Computed values

With DFT-r2SCAN, we obtain for Sc6MnCo2 in Immm a number of electrons in occupied 3d states per Sc atom of 1.9, a Sc 3d-band center vs. EF (occupied states) of -1.38 eV, a number of electrons in occupied 3d states per Mn atom of 5.5, a Mn 3d-band center vs. EF (occupied states) of -3.37 eV, a number of electrons in occupied 3d states per Co atom of 8.0 and a Co 3d-band center vs. EF (occupied states) of -1.88 eV.
Calculations on K2BaCu(NO2)6 in Fmmm with r²SCAN+U yield a Vzz at the K nucleus of -0.51 ×10²¹ V/m², a quadrupole asymmetry parameter for potassium of 0.61, an unsigned quadrupole coupling constant (QCC) of K of 0.740 MHz, a highest ν_NQR(K) of 0.392 MHz, a Vzz at the Ba nucleus of -3.90 ×10²¹ V/m² and a quadrupole asymmetry parameter for barium of 0.09.